Calculated properties

[r²SCAN shifted to the HSE06 gap] CsSr4(BO3)3 in Ama2: refractive index at 589 nm (along a) = 1.75, refractive index at 589 nm (along b) = 1.74, refractive index at 589 nm (along c) = 1.76
[DFT (r2SCAN)] monoclinic Ba₈ZnSn₂ intermetallic in C2/m, no. 12: mean Bader basin volume (Ba) = 40.2 Å³, mean Bader basin volume (Zn) = 58.4 Å³, mean Bader basin volume (Sn) = 63.0 Å³
[r²SCAN+rVV10] monoclinic Rb₃AcNp₂S₆ (rubidium actinium neptunium sulfide) in C2/m, no. 12: nearest neighbours (Np–S) = 2.85 Å, nearest neighbours (Ac–S) = 2.98 Å, nearest neighbours (Rb–S) = 3.29 Å
[DFT (r2SCAN)] hexagonal ScRh₆Ge₄ (scandium rhodium germanide) in P6̄m2, no. 187: field gradient Vzz (Sc) = -1.75 ×10²¹ V/m², field gradient's asymmetry (Sc) = 0.00, quadrupole coupling size (Sc) = 9.34 MHz, highest NQR line (Sc) = 2.00 MHz
[DFT (r2SCAN)] orthorhombic ordered BaIn₀.₂₅Ga₀.₇₅ in Pmm2, no. 25: magnetic moment = 0.3 μB per atom
[DFT (r2SCAN)] tetragonal CaTaIr intermetallic in P4/nmm, no. 129, Ir-193 Mossbauer data: isomer shift against Ir metal (Ir) = 2.77 mm/s
[DFT (r2SCAN)] trigonal ZnTiWO₆ (zinc titanium tungsten oxide) in P3̄1c, no. 163: mean Bader basin volume (Zn) = 9.2 Å³, mean Bader basin volume (Ti) = 6.8 Å³, mean Bader basin volume (W) = 8.6 Å³, mean Bader basin volume (O) = 12.2 Å³
[r²SCAN+U] Fe3Nb(PO4)6 in R3: magnetic moment = 0.3 μB per atom